Formula	Symmetry	System	Functional	Remark	Result
Ca6Sn2NF	Fm-3m	at 600 K	DFT (r2SCAN)	-	50% quantile of the κL-weighted phonon frequency distribution for a 100 nm grain size 67 cm⁻¹; 90% quantile of the κL-weighted phonon frequency distribution for a 100 nm grain size 150 cm⁻¹
CuInSeS	Cc	holes	r²SCAN+SOC	The undoped crystal's own electrons and holes change the coefficient by 10 μV/K or more up to 10¹⁸ per cm³ at 300 K, up to 10¹⁹ at 600 K and up to 10²⁰ at 900 K, and the second set's often at heavier doping and lower temperature too. Those values, of which some even have their sign reversed, hang on the gap, and on giving electrons and holes the same relaxation time. r2SCAN usually makes a gap too narrow. HSE06 gives these bands a gap of 1.00 eV	S at carrier concentration 1e+18 cm⁻³ and T = 600 K -110 μV K⁻¹; S at carrier concentration 1e+19 cm⁻³ and T = 600 K 320 μV K⁻¹; S at carrier concentration 1e+20 cm⁻³ and T = 600 K 302 μV K⁻¹; S at carrier concentration 1e+21 cm⁻³ and T = 600 K 132 μV K⁻¹
NiTi3V2(PO4)6	R3, no. 146	at 300 kelvin	r²SCAN+U	-	a-axis lattice thermal conductivity of a single 100 nm grain 2.8 W/(m·K); lattice thermal conductivity κL of an individual 100 nm crystallite along the b axis 2.8 W/(m·K); grain-interior phonon thermal conductivity parallel to c at 100 nm grain size 2.7 W/(m·K)
HgZn2O3	Fdd2, no. 43	-	DFT (r2SCAN)	without LO-TO splitting	highest phonon wavenumber at q = 0 (without LO–TO splitting) 545 cm⁻¹